Calculated properties

Ta₂N (ditantalum nitride) in P3̄1m, vacancy-mediated migration of vanadium, substitutional on the Ta site, paired with V_Ta | PBEsol on r²SCAN geometries (remark: not checked against measurements; activation energies built on it missed their lab check) | migration barrier (within the (001) plane) 3.57 eV | upper bound on the migration barrier (in all three dimensions) 3.89 eV | top of the highest hop in which the guest moves (above the lowest guest-vacancy pair) 3.10 eV
amorphous In-Ga oxide (In:Ga = 1:1), O atom (neighbours Ga at 1.93 Å (which has 5 O), In at 2.05 Å (5 O), In at 2.17 Å (6 O)), defect-free, quenched sample 7, 1 eV broadening, energy scale calibrated to ZnO's measured peak | r²SCAN with half a core hole (remark: not checked against measurements; a learned potential made the glass) | peak cross-section of the O K-edge absorption (1st of 4 peaks) 0.86 Mb | peak cross-section of the O K-edge absorption (2nd of 4 peaks) 0.96 Mb | peak cross-section of the O K-edge absorption (3rd of 4 peaks) 0.97 Mb | peak cross-section of the O K-edge absorption (4th of 4 peaks) 0.37 Mb
rutile GeO2 in P42/mnm, Pd on Ge's site, charge -1, spin 1/2, about C2h symmetry, nucleus: Pd with 6 O at 1.97 to 2.08 Å, part of the defect and with the most spin | r²SCAN on HSE06 geometries | net spin on the atom (in its Voronoi cell) 0.655 electrons
heavily doped GaSb (F-43m) with 3.12% substitution of Ga by Be ([Be] = 5.5×10²⁰ cm⁻³), neutral dopant repeated periodically, cell clamped at the dopant-free r2SCAN+rVV10 lattice, SO coupling ignored | LAK on r²SCAN geometries (remark: not checked against measurements) | Fermi level below the valence band edge (undoped host with as many holes in jellium) 0.254 eV
ordinary-density a-SiO₂ constructed with a bond-switching algorithm, one NO molecule, saddle point at one cell's diffusion bottleneck, centred 2.48 Å from the closest atom of the pristine glass, with a shortest contact of 2.63 Å (O–O) | r²SCAN+rVV10 (remark: the glass is a bond-switching model; the search can miss sites where the gas takes an electron or reacts) | Bader charge of the molecule -0.01 e | share of the free molecule's spin that stays on it 0.97 | bond length in the molecule 1.164 Å | largest displacement of an atom of the glass 0.16 Å | strain energy of the glass 0.08 eV
polar orthorhombic ZrO₂ (Pca2₁) with N on 3.12% of anion sites, charge-compensated by vacancies on 1.56% of O sites, (111) film, +2% biaxial strain, Zr₃₂O₆₁N₂ supercell, uniform switching with O crossing the cation planes via Pbcm | HSE06 on r²SCAN+rVV10 geometries | theoretical band gap (at the transition state) 4.18 eV
bare Ru(0001), one impact of a neutral 25 eV Cl atom, incident along the normal, on a line that passes 0.77 Å from Ru at the top and 1.30 Å from Ru 2.0 Å below the top, slab at 0 K, depths below the host's highest atom, negative above it | r²SCAN molecular dynamics (remark: one trajectory, not a mean) | kinetic energy of the slab (at 32.3 fs) 9.87 eV | kinetic energy of the slab (at 40.8 fs) 8.03 eV | kinetic energy of the slab (at 48.3 fs) 7.72 eV | kinetic energy of the slab (at 55.7 fs) 8.08 eV | kinetic energy of the slab (at 63.2 fs) 6.88 eV | kinetic energy of the slab (at 70.9 fs) 5.57 eV
layered hexagonal (held flat) GaN with Ca on 16.7% of the cation sites and Hf on 16.7% of the cation sites, clamped to the wurtzite phase's (0001) plane at 0% biaxial strain, one quasi-random Ga32Ca8Hf8N48 cell | r²SCAN+rVV10 | effective coordination number of N 3.1 | mean bond length of N 1.938 Å
amorphous 5:1:3 indium-gallium-zinc oxide, In atom (with a share of the trapped electrons; neighbours O at 2.12, 2.14, 2.31 and 2.56 Å; nearest metal In at 2.83 Å; 1.66 Å from the defect) at an O vacancy holding one H (charge -1; as H on metal; the missing O was bonded to 2 In and 2 Zn; nearest metals In at 1.7 Å, In at 2.0 Å, Zn at 2.3 Å, Zn at 2.9 Å and Ga at 3.6 Å) | HSE06 ΔSCF on r²SCAN geometries (remark: not checked against measurements; a learned potential made the glass; it may ionize in a larger cell; metals trap two of the electrons, and in HSE06 such forms are almost never as stable as charge +1; without the cell's charged background, about 0.2 eV higher per unit of positive charge) | core-level In 3d binding-energy shift (relative to its element's mean in the defect-free film) -0.15 eV
aqueous [Cd(C2O4)(OH)(H2O)2]⁻, distorted trigonal bipyramidal, singlet, ligand bound by 2 carboxyl O; ligand, in any protonation state: oxalate | ωB97M-V/SMD//B3LYP-D4 with no outer waters | intrinsic atomic orbital charge on Cd 1.56 e | intrinsic atomic orbital charge on the oxalate ligand -1.84 e | mean intrinsic atomic orbital charge per water ligand 0.05 e | intrinsic atomic orbital charge on the hydroxide ligand -0.82 e | intrinsic atomic orbital charge on the most positive H 0.430 e
aqueous cleavage of the Si-N bond of Si(OSi(OH)3)(OH)2-NHSiH3 (a cluster model of nitride with silica on it) by H2F3⁻, 3 additional explicit water molecules, 1 M etchant, associative mechanism | B3LYP-D4/C-PCM (remark: this method missed its lab check; ωB97M-V's Si-N barriers are far below those from measured etch rates) | Gibbs energy rise at 25 °C (between the two points that set ωB97M-V's barrier) 31.5 kJ/mol
a-SrTiO₃, reaction Ti-O + NH3 → Ti-NH2 + H-O of one molecule with one Ti-O bond, at one 1.98 Å bond picked for a low transition state and for a low product, with the attacked Ti bonded to 5 O, and the leaving O to 3 Ti and 1 Sr at angles of 96°, 107° and 156° to the bond | transition-state theory on r²SCAN+rVV10 (remark: not checked against measurements; a learned potential made the glass; other bonds change too; the attacked bond doesn't fully break; no tunnelling or back reaction) | log10 of the prefactor in s⁻¹ (including the zero-point term, 25 °C) 15.1 | log10 of the prefactor in s⁻¹ (including the zero-point term, 400 °C) 14.0 | log10 of the prefactor in s⁻¹ (including the zero-point term, 900 °C) 13.8
substitutional F at the O site in low-density amorphous InGaZnO₄ (ρ = 4.75 g/cm³), site-averaged value | HSE06 (relaxed in HSE06) + transition-state theory with r²SCAN prefactors (remark: a learned potential made the glass; not checked against measurements; a lower hop is often missed; one hop doesn't show how mobile it is) | log10 of the lowest-barrier hop's rate per second (charge +1, F moves to another place, at 100 °C) -8.4 | log10 of the lowest-barrier hop's rate per second (charge +1, F moves to another place, at 250 °C) -2.2 | log10 of the lowest-barrier hop's rate per second (charge +1, F moves to another place, at 400 °C) 1.3
TiSi₂ (titanium disilicide) in Fddd, substrate-free layer, 1.24 nm thick, parallel to the (010) plane, 18-atomic-layer slab, a shortest and c longest, Si termination on both sides, each cut 0.72 Å above the next Ti plane, ordered O overlayer adsorbed on the top side at a coverage of 4.9 atoms nm⁻² | RPBE on rescaled r²SCAN geometries | density of states at the Fermi level (per atom of the conductor) 0.423 states/(eV atom)
the reaction CH2CHCH* → CHCHCH* + H* on Al/Cu-terminated η2-CuAl(001) (axes b < c < a) | r²SCAN+rVV10//rev-vdW-DF2 (remark: not checked against measurements) | reaction energy (each species adsorbed separately) 0.34 eV
reaction HfCl₄* + SiCl₃* → HfCl₃* + SiCl₄* on HfSi(210) with Si termination (axis convention b < c < a) | rev-vdW-DF2 (remark: this method missed its lab check; further bonds break past the saddle; the top lies below the separated reactants or products) | activation barrier from the separately adsorbed reactants 1.67 eV
LiF (lithium fluoride) in Fm3̄m, tensile axis ∥ [111], all other σij = 0 | r2SCAN (remark: past the first instability in r2SCAN) | transverse strain (perpendicular to the load and to [1-10], at 47.5% tensile strain) 3.9 % | transverse strain (perpendicular to the load and to [1-10], at 50% tensile strain) 4.7 % | transverse strain (perpendicular to the load and to [1-10], at 52.5% tensile strain) 5.3 % | transverse strain (perpendicular to the load and to [1-10], at 55% tensile strain) 6.0 % | transverse strain (perpendicular to the load and to [1-10], at 57.5% tensile strain) 6.9 %
ZrSiO₄ (zirconium silicate) in I4₁/amd, Hᵢ-Hᵢ complex, charge -1, spin 1/2, about C1 symmetry, nucleus: O with 1 Si at 1.61 Å and 2 Zr at 2.18 to 2.19 Å, 2.19 Å from the atom with the most spin | r²SCAN on HSE06 geometries (remark: this charge is never the stable one; in a test radical the isotropic part was over 25% off the all-electron value) | isotropic ¹⁷O hyperfine coupling a 1.03 MHz | axial ¹⁷O hyperfine coupling b (A∥ = a + 2b) -1.13 MHz
zinc-blende cadmium telluride, F_Te defect, total magnetic moment 1 μB for q = 0 and 0 μB for q = -1 | HSE06 + one-dimensional multiphonon theory (remark: one charge is never the lowest (negative U); it has rearranged away from the named sites; such values missed their lab check badly, and real capture can be far faster) | direct multiphonon capture cross-section at 300 K (electron capture at charge 0) 1e-13 cm² | direct multiphonon capture cross-section at 150 K (electron capture at charge 0) 1e-13 cm² | direct multiphonon capture cross-section at 450 K (electron capture at charge 0) 8.6e-14 cm² | direct multiphonon capture coefficient at 300 K (electron capture at charge 0) 3.8e-06 cm³/s | activation energy of the capture cross-section near 300 K (electron capture at charge 0) -0.01 eV
Si₂N₂O (disilicon dinitride oxide) in Cmc2₁, Ni_Si defect, charge 0, spin 2, about C1 symmetry, nucleus: N with 2 Si at 1.69 Å and 1 Ni at 1.85 Å, 1.85 Å from the atom with the most spin | HSE06 | principal ¹⁴N hyperfine value (smallest in size) 6.38 MHz | principal ¹⁴N hyperfine value (middle in size) 10.6 MHz | principal ¹⁴N hyperfine value (largest in size) 13.4 MHz | core-polarization part of the isotropic ¹⁴N hyperfine coupling -3.35 MHz
reaction 8 Ti(CH3)Cl3(g) + SiCl4(g) + 4 H2(g) → TiSi(s) + 7 TiCl4(g) + 8 CH4(g) | ωB97M(2) with measured sublimation enthalpies and rev-vdW-DF2's formation energy of the solid (remark: the same calculation in ωB97M-V missed its lab check) | reaction enthalpy at 298 K -8.19 eV
gaseous MoHF3, name: trifluorohydridomolybdenum | binary-encounter-Bethe (BEB) theory on G0W0 levels//ωB97X-D3(BJ) (remark: not checked against measurements) | total electron-impact ionization cross section at 70 eV 8.22 Å² | total electron-impact ionization cross section at 100 eV 8.60 Å² | total electron-impact ionization cross section at 200 eV 7.65 Å² | total electron-impact ionization cross section at 500 eV 4.95 Å² | total electron-impact ionization cross section at 1000 eV 3.13 Å²
O vacancy near the interface of Hf₀.₅Zr₀.₅O₂/SiO₂ on Si(001), 0.1 Å into the amorphous Hf0.5Zr0.5O2 from interface 2, the first interface of SiO2 with Hf0.5Zr0.5O2, at a site bonded to 1 Si + 2 Zr | r2SCAN (remark: one site in one model; the defect moves or rebonds away from this site; includes a wider rearrangement of the stack; a lower state of another sort isn't counted; not converged with the cell's size; a lower structure may be missing; the same calculation in HSE06 missed its lab check) | transition level above valence band of Si (+2/0) 0.42 eV
clean W(110), surface W atom (bonded to 10 W, and to 3 C of the adsorbate; 0.1 Å above the adsorbate-free surface's top heavy atom) beside intact adsorbed Ru(EtCp)2, adsorption density 0.88 nm⁻² | r²SCAN+rVV10 (remark: partly dissociated, with a bond stretched by over 18%) | shortest bond length W-W 2.74 Å | longest bond length W-W 3.17 Å | shortest bond length W-C (to the adsorbate) 2.10 Å | longest bond length W-C (to the adsorbate) 2.42 Å
amorphous Ga₂O₃, hydroxyl's O at interstitial H (charge +1) | LAK with a full core hole on r²SCAN geometries (remark: such values missed their lab check; a learned potential made the glass; some sites include a lasting rearrangement of the glass) | onset of the O K-edge absorption (where the cross-section reaches 0.25 Mb, with 1 eV broadening, calibrated to ZnO's measured peak, mean over 31 sites) 534.14 eV | onset of the O K-edge absorption (where the cross-section reaches 0.25 Mb, with 1 eV broadening, calibrated to ZnO's measured peak, lowest of 31 sites) 533.02 eV | onset of the O K-edge absorption (where the cross-section reaches 0.25 Mb, with 1 eV broadening, calibrated to ZnO's measured peak, highest of 31 sites) 534.60 eV | scatter (1σ) of the onset of the O K-edge absorption (over 31 sites) 0.34 eV | onset of the O K-edge absorption (where the cross-section reaches 0.25 Mb, with 1 eV broadening, calibrated to ZnO's measured peak, mean over the 26 sites where it's bonded to 2 Ga) 534.09 eV | onset of the O K-edge absorption (where the cross-section reaches 0.25 Mb, with 1 eV broadening, calibrated to ZnO's measured peak, mean over the 5 sites where it's bonded to 3 Ga) 534.36 eV
MoP (molybdenum phosphide) in P6̄m2, N bound to the P vacancy, N coordinated by 6 Mo | r2SCAN | Bader charge of N -1.31 e | Bader volume of N 11.2 Å³
alpha-gallium nitride, Fe_Ga-F_N complex, charge +1, spin 2, about Cs symmetry, nucleus: Ga with 4 N at 1.91 to 1.95 Å, 3.31 Å from the atom with the most spin | PBEsol on HSE06 geometries (remark: the isotropic part lacks core polarization) | isotropic ⁶⁹Ga hyperfine coupling a 14.5 MHz | axial ⁶⁹Ga hyperfine coupling b (A∥ = a + 2b) 1.41 MHz
amorphous 10:1:1 indium-gallium-zinc oxide, H atom (neighbours Ga at 1.64 Å (which has 4 O), In at 2.14 Å (5 O); nearest O at 2.64 and 2.72 Å) at an O vacancy holding one H (charge +1; as H on metal; the missing O was bonded to 3 In and 1 Ga; nearest metals Ga at 1.8 Å, In at 2.2 Å, In at 2.5 Å, In at 2.8 Å and In at 3.6 Å) | r2SCAN (remark: such values missed their lab check, which had only other elements; a learned potential made the glass; the structure isn't a minimum in HSE06) | quadrupole coupling C_Q of ²H 0.065 MHz | field-gradient asymmetry η 0.12
alpha-tellurium dioxide, Li_Te defect | r²SCAN with HSE06 band edges | zero phonon line (electron capture at charge -1) 2.44 eV | relaxation energy (electron capture at charge -1) 1.60 eV | mean phonon energy (electron capture at charge -1) 55 meV | lower bound on the Huang Rhys factor (electron capture at charge -1) 29.3 | classical barrier to nonradiative capture (electron capture at charge -1) 0.11 eV | emission width at 300 K (electron capture at charge -1) 0.79 eV
gaseous V(OiPr)3, name: triisopropoxovanadium | binary-encounter-Bethe (BEB) theory on G0W0 levels//ωB97X-D3(BJ) (remark: not checked against measurements) | total electron-impact ionization cross section at 50 eV 33.5 Å² | total electron-impact ionization cross section at 70 eV 35.9 Å² | total electron-impact ionization cross section at 100 eV 35.4 Å² | total electron-impact ionization cross section at 200 eV 28.7 Å² | total electron-impact ionization cross section at 500 eV 17.1 Å² | total electron-impact ionization cross section at 1000 eV 10.5 Å²
amorphous silicon nitride with excess silicon and 13 at.% incorporated H (SiN:H, simulated as Si₅₂N₅₆H₁₆), reaction Si-H + NH3 → Si-NH2 + H2 of one molecule with one Si-H bond, at one 1.49 Å bond picked for a low product, with the attacked Si bonded to 1 H, 2 N and 1 Si, and the leaving H to 1 Si | r²SCAN+rVV10 (remark: not checked against measurements; the glass is a bond-switching model) | energy of the molecule beside the bond before it reacts (relative to the free gas and the empty glass) -0.48 eV
SiO₂/Si₀.₂₅Ge₀.₇₅(001) with the substrate at its relaxed lattice constant, O atom (bonded to 2 Si at 1.62 to 1.67 Å with an angle of 119°; 3.1 Å from the defect's centre; 0.4 Å into the amorphous SiO2 from the interface) at a Ge dangling bond (backed by two Si and one Ge) (charge 0; spin moment 1 μB; 1.4 Å into the Si0.25Ge0.75 from the interface) in a stack | HSE06 ΔSCF (remark: atoms' shifts narrowly missed their lab check; one small model of the interface; the alloy is an ordered stand-in; the mean of any spin-split line) | core-level O 1s binding-energy shift (relative to the mean line inside the amorphous SiO2 without the defect) -1.37 eV